a regular Ga atom (as a self-trapping site) near the interface of amorphous SiO2 on amorphous InGaZnO4 (4-coordinated site (all O) in amorphous InGaZnO4, 2.0 Å away from interface 1) was studied in HISS (remark: one site in one model; shallow levels aren't counted), where its stable charge state across the a-InGaZnO4 band gap equals 0.00 e.